crystal & space group & method & result \\
\hline
Nb3Se4 & P63/m & DFT-r2SCAN & worst-axis resistivity scaling figure of merit ρ0 × λ 296 ×10⁻¹⁶ Ω m² \\
Ti5RuIr4 & P4/mmm & DFT-r2SCAN & volume 15 A^3/atom \\
WCrMn2Fe2Al2 & P-4m2 & DFT-r2SCAN & G 59.3 GPa; E 153 GPa; Poisson's ratio ν 0.29; crystal density 7.83 g/cc; bulk modulus of elasticity 123 GPa; universal anisotropy 2.7 \\
CaV2B6 & Immm & DFT-r2SCAN & D(EF) 0.32 per eV per atom \\
CaRh6In5 & Cmmm & DFT-r2SCAN & unscreened Drude plasma frequency ħω_p 3.91 eV; unscreened plasma energy (minimum over polarisation directions) 3.56 eV; lowest bulk plasmon energy 12.64 eV; αs (opaque sample) 46 %; visible light transmission (VLT) through a 10 nm film 27 %; width of the energy range where the principal components of Re ε differ in sign 0.00 eV \\
Ba3Pt4In4 & Immm & DFT-r2SCAN & reflectance (λ = 450 nm) 45 %; reflectance (λ = 550 nm) 46 %; reflectance (λ = 633 nm) 47 %; reflectance (λ = 650 nm) 47 % \\
Y2NiPt3Ga4 & P-4m2 & DFT-r2SCAN & formation energy from the elements -0.9 eV atom⁻¹ \\
K2Cu2AuI6 & C2/m & r2SCAN+rVV10 & volume 36 A^3/atom \\